{"compound": "Cu3MgTe4", "space_group": "P-43m", "method": "DFT-r2SCAN", "reflectivity at 450 nm [%]": 9, "reflectivity at 550 nm [%]": 16, "reflectivity at 633 nm [%]": 60, "reflectivity at 650 nm [%]": 66}